Ga₃Al₂N₂P₃ (space group I-4m2) by MACE-MPA-0 (machine-learned potential) -> G_Hill 44.04 GPa, VRH Young's modulus 115.5 GPa, c11 162.5 GPa, c12 54.77 GPa, c13 86.72 GPa, c33 136.9 GPa